DFT results

Calculations on Na2BiSbSe4 (P2/m, monoclinic) with r²SCAN+rVV10 yield a rigidity modulus of 26 GPa and a modulus of elasticity in tension of 64 GPa.

With r²SCAN+rVV10, we obtain for Al2BiSb (I-42d, tetragonal) a crystal density of 5.24 g/cm^3, an energy relative to competing phases of 14 meV/atom and an E_coh of 3.31 eV atom⁻¹.

With r2SCAN meta-GGA, we obtain for lithium zinc vanadate (LiZnVO4) (R3, rhombohedral) an E_f of -2.33 eV atom⁻¹.

With RPBE, we obtain for the (0001) surface plane of Ba2RhGa (R3m, rhombohedral) a hydrogen adsorption energy calculated with the RPBE functional of -0.35 eV, a ΔE_ads(CH3) at the RPBE level of 0.46 eV and a RPBE adsorption energy of H relative to that of CH3 of -0.81 eV.

Calculations on the (11-20) surface of RhPdCu3Be5 (R3m) with r2SCAN meta-GGA yield an E_ad (intact H2, r2SCAN) of -0.52 eV.

With r2SCAN meta-GGA, we obtain for KInO2 (P6_3/mmc, hexagonal) an E_f of -1.81 eV atom⁻¹.

Calculations on LaB3N4 (P-62c, hexagonal) with r²SCAN+rVV10 yield a net spin moment of 0.00 μB/atom.

Calculations on RhSn10Ge4SbO32 (P1, triclinic) with HSE06 hybrid DFT yield a net spin moment of 0.00 μB/atom.

Calculations on CuPd(HCO3)(NO3)3 (P21) with r²SCAN+U+rVV10 yield an energy relative to competing phases of 40 meV/atom.

With r2SCAN meta-GGA, we obtain for the (10-10) surface plane of lithium iron dioxide (LiFeO2) (P6_3mc, hexagonal) a specific surface energy of 0.90 J/m^2.

Calculations on trisodium orthovanadate (Na3VO4) (Pmn2_1, orthorhombic) with r2SCAN meta-GGA yield a net spin moment of 0.00 μB/atom.

With r2SCAN meta-GGA, we obtain for Cu4ZnAl (P4/nmm, tetragonal) a crystal density of 7.88 g/cm^3, an energy relative to competing phases of 5 meV/atom, an E_coh of 3.60 eV atom⁻¹ and an electronic DOS g(E_F) of 0.24 per eV per atom.